Calculated properties

compound  symmetry  functional  mean nearest-neighbour (NN) distance of scandium for a coordination number of 6 [angstrom]
ScInGeSiO7  P1  PBEsol  2.116
YScGeSiO7  #1  PBE  2.137